DFT results

crystal & symmetry & case & method & result \\
\hline
Cu3P & P6322 & - & HSE06 & min. optical phonon freq. at Γ (imag. as negative) -91.35 cm⁻¹ \\
SrTiF5 & C2/c & pressurized to 4.5 GPa & PBEsol & average volume per atom 13.4 A^3/atom \\